Simulation summary

compound & symmetry & method & electron effective mass [m_e] \\
\hline
hexagonal Li$_3$As (trilithium arsenide) & No. 191 & LDA & 0.36 \\